AgGa₂Rh₂ [P4/mbm] | PET-MAD-S 1.6 (machine-learned potential) | elastic stiffness coefficient c44 65.91 GPa | Voigt-Reuss-Hill Poisson ratio ν_VRH 0.344 | polycrystalline longitudinal sound velocity 4.731 km s⁻¹ | aggregate shear-wave velocity V_S 2.308 km s⁻¹ | θ_D from the mean sound velocity 315.3 K
LuRhSn [P-62m] | HSE12s | N(E) within ~0.2 eV of E_F 0.470 states/eV per atom
L12 Fe₃Pt, Sb_Fe center, on 1 of 24 sublattice sites | HISS (remark: doubtful: the cell isn't fully relaxed) | N(E) within ~0.4 eV of E_F 0.293 states/eV per atom | spin polarization around the Fermi energy -24.80 % | net μ_spin per cell 76.25 μB | maximum site-projected spin moment 3.421 μB
AsIn₄N₃ [P3m1], (11-20) surface, film thickness 3.7 Å | PBEsol | surface energy per unit area 0.64 J/m²
MgCd6ZnSe8 [I-4m2], neutral Zn-on-Cd antisite, 32-atom cell | HSE06 | theoretical largest eigenvalue gap in the neighborhood of the Fermi level 1.769 eV | theoretical E_gap (HOMO-LUMO) 1.769 eV
La₂NiO₆Ti [P2₁/c], (010) surface, film thickness 11.1 Å | optPBE-vdW (remark: doubtful) | magnetic moment per atom 0.00 μB per atom
MgPt6Bi [P4/mmm], neutral Mg vacancy, 32-atom cell, from the pure elements | HSE06 (remark: doubtful: it includes the strain energy of another functional's geometry) | formation energy 3.78 eV
Ag₃Zr₂ [I4/mmm] | v2-sregTM | theoretical band gap E_g 0.00 eV